DFT results

[r2SCAN+rVV10] FrLuO₂ (R3̄m), (0001)-oriented surface: valence band maximum below the vacuum level = 2.22 eV
[r2SCAN] skutterudite-type nickel triphosphide: calculated bandgap energy = 0.00 eV
[r2SCAN] CePmN₂ (Fd3̄m): bulk elastic modulus = 135 GPa
[r2SCAN] Ir2Au4Be3 (I4/mmm): heat of formation = -0.34 eV per atom
[r2SCAN+rVV10] ordered CsTe₀.₇₅Se₀.₂₅ (Cmmm): heat of formation = -1.09 eV per atom
[r2SCAN] Mg₁₃In₄Al₁₂ (I4̄3m), (310)-oriented surface: surface energy = 0.72 J/m2
[r2SCAN] Ag₄Mg₈ZnAl₃Te₁₆ (Pm): magnetization M = 0.00 μ_B/atom
[r2SCAN] Lu₂BeO₄ (Pnma): magnetization M = 0.00 μ_B/atom
[r2SCAN] BeZnGe2As4 (P-42c), (111) surface: surface energy = 0.90 J/m2
[r2SCAN] Mn₃Rh₄Pd₂Ga₂Ge (P2₁/m): site magnetic moment (max.) = 4.01 μB, μ_0M_s = 0.92 T, magnitude of the spin polarisation P at the Fermi energy = 28 %, lowest energy among non-FM spin configurations, referenced to FM = 13 meV per magnetic atom
[r2SCAN+rVV10] ScZr5ZnSb (Immm): V/N = 21.0 A^3/atom
[r2SCAN] LiZn₂AlO₄ (Pmn2₁), (120)-oriented surface: surface energy = 1.15 J/m2
[r2SCAN+rVV10] CsTh2I5 (Pbcm) (remark: with spin-orbit coupling): E_compound − E_competing phases = 62 meV/atom
[r2SCAN] Ba₇Sr₁₆MgFe₁₆N₃₂ (Pm): heat of formation = -0.65 eV per atom
[rev-vdW-DF2] Sn₂As (R3̄m): density = 6.57 g/cc, E_compound − E_competing phases = 58 meV/atom, DOS at the Fermi level = 0.42 per eV per atom
[r2SCAN] SrY4O6 (Cmcm): shear modulus = 67 GPa, Young's modulus E = 172 GPa
[r2SCAN] Cu₄Te₂SeF (I4̄2m): heat of formation = -0.34 eV per atom
[r2SCAN] MnHf2N4 (Pnnm), neutral N vacancy, N-rich: energy of formation = -0.97 eV
[r2SCAN+rVV10] Na₂Ba₄O₅ (R3̄m): V/N = 18.4 A^3/atom
[r2SCAN+rVV10] Rb₂NiTe₂ (C2/m), (110)-oriented surface, no spin: surface energy = 0.31 J/m2
[r2SCAN] LuScPd (Pnma): shear modulus = 23 GPa, Young's modulus E = 64 GPa
[an optimally tuned hybrid (PBE-based)] zinc-blende cadmium selenide: tuned short-range exact-exchange mixing parameter = 31.9 %, spread Ω of the Wannier function used in the optimal tuning = 2.90 Å²
[r2SCAN] CaFeO4 (I41/amd): Wulff area fraction of the main facet family = 72 %, particle flatness (Wulff model) = 1
[r2SCAN] FePt2Cd (P4/mmm): site magnetic moment (max.) = 3.41 μB, μ_0M_s = 0.00 T, magnitude of the spin polarisation P at the Fermi energy = 0.00 %, lowest energy among non-FM spin configurations, referenced to FM = -24 meV per magnetic atom
[HSE06+D3] Ca₂Si (dicalcium silicide) (P6₃/mmc): calculated lowest direct bandgap = 0.89 eV, density = 2.01 g/cc, E_compound − E_competing phases = 576 meV/atom [lab value: Ca2Si (Pnma): band gap 0.9 eV (298 K, from conductivity slope or optical absorption edge, not stated which), density 2.12 g/cm³ (X-ray)]
[r2SCAN] CoPd (P4/nmm): V/N = 12.9 A^3/atom
[r2SCAN+rVV10] CdGa₂SiAs₄ (I4̄2m): heat of formation = -0.30 eV per atom
[r2SCAN] ScZrRu₂ (Fm3̄m), (331)-oriented surface: vacuum work function = 3.78 eV
[r2SCAN] LaTaOF₆ (P2₁): shear modulus = 23 GPa, Young's modulus E = 59 GPa
[r2SCAN+U] Mg₁₇Ni₁₈RhO₃₆ (C2/m): V/N = 9.2 A^3/atom
[r2SCAN] LaPrNi8Ru2 (Pmma), interstitial H (remark: 4f moments left out): H–host binding energy for a single guest atom = 0.13 eV, ΔV_rel(H_i) = 0.3 Å³, change in total cell magnetisation on addition of one hydrogen atom = -1.5 μB
[r2SCANh] Bi₃AlO₆ (Cc): calculated lowest direct bandgap = 4.04 eV, density = 8.04 g/cc